Calculated properties

orthorhombic WMoRe₂B₂ (No. 42)
functional: r2SCAN
ΔH_f: -0.28 eV/atom

monoclinic Cs₄BaAs₂ (No. 15)
functional: PBE
ρ: 3.82 g cm⁻³
energy relative to the most stable decomposition products: 8 meV per atom
atomisation energy per atom: 2.00 eV/atom
density of states at the Fermi energy: 0.09 per eV per atom

monoclinic CaSc₂TiS₆ (No. 12)
functional: HSE06
computed direct band gap: 2.18 eV

rhombohedral CsFe(CO₃)₂ (No. 148)
functional: r2SCANh
maximum magnetic moment on an individual atom: 4.06 μ_B
magnetization: 0.00 T
energy change from FM to the most stable non-FM ordering: -20 meV per magnetic atom

tetragonal LiRh₄SbAs₂ (No. 123)
functional: r2SCAN
ρ: 8.27 g cm⁻³
energy relative to the most stable decomposition products: 53 meV per atom
atomisation energy per atom: 4.49 eV/atom
density of states at the Fermi energy: 0.22 per eV per atom

tetragonal Sr₃Fe₂O₄Cl₂ (No. 139)
functional: PBE
ΔH_f: -2.08 eV/atom

Na2Nb3B14 (P6/mmm)
functional: PBE
K_0: 187 GPa

rhombohedral ScCr₃S₆ (No. 148)
functional: r2SCAN+rVV10
ρ: 3.61 g cm⁻³
atomisation energy per atom: 4.72 eV/atom

monoclinic BiPtS (No. 15)
functional: r2SCAN+rVV10
cell volume per atom: 24.1 A^3/atom

tetragonal Cs₄PdBr₂ (No. 122)
functional: HSE06
computed direct band gap: 1.78 eV

Cs2NiO3 (Cmcm)
functional: r2SCAN
VB-edge O(p) orbital fraction: 58 %

cubic potassium chromium disulfide (No. 227)
functional: r2SCAN
ΔH_f: -1.16 eV/atom

orthorhombic SnI₂F₂ (No. 64), gap: HSE06, wavelength: 589, thickness: 500
functional: an independent-particle absorption spectrum (r2SCAN+rVV10, shifted to HSE06's gap)
computed blueshift of the optical absorption onset from the electronic band gap: 0.06 eV
polarization anisotropy of the absorption onset: 0.51 eV
abs. coeff. (589 nm): 2.58 per μm
maximum theoretical power conversion efficiency (PCE) of a solar absorber layer 500 nm thick: 29.2 %
optical constant n at 589 nm: 2.16
optical anisotropy Δn (589 nm): 0.950

tetragonal manganese antimony nitride (No. 115)
functional: r2SCAN
energy relative to the most stable decomposition products: 30 meV per atom

triclinic Na₂Ba₂W₃O₁₂ (No. 1)
functional: r2SCAN
ΔH_f: -2.59 eV/atom

cubic Na₃SbTe₄ (No. 215)
functional: r2SCAN+rVV10
modulus of rigidity (G): 1.6 GPa
Young's modulus (Y): 4.4 GPa

orthorhombic Ca₃SnH₂ (No. 63)
functional: r2SCAN
ion-clamped dielectric constant (r²SCAN): 11.37

monoclinic In₄GaP₅ (No. 4)
functional: r2SCAN
cell volume per atom: 24.5 A^3/atom

orthorhombic Mg₂PtSe₄ (No. 74), spin-unpolarized
functional: r2SCAN
cell volume per atom: 23.2 A^3/atom

BaEuSi4 (I-4m2)
functional: r2SCAN
modulus of rigidity (G): 39.8 GPa
Young's modulus (Y): 96.8 GPa

rhombohedral AcPtBi (No. 160)
functional: r2SCAN+rVV10
magnetic moment: 0.00 μB per atom

hexagonal CoZr₂NbS₆ (No. 182)
functional: r2SCAN
computed energy gap: 0.00 eV

rhombohedral Na₂LiNi₃O₈ (No. 166)
functional: r2SCAN+U
ΔH_f: -1.13 eV/atom

orthorhombic cesium strontium bromide (No. 62)
functional: r2SCAN+rVV10
K_0: 19 GPa